Within PET-OMat-S (machine-learned potential), Co substituting for Pd in PdTeI (space group P42/mmc) (1 in 8) is found to have a substitutional energy of 0.38 eV.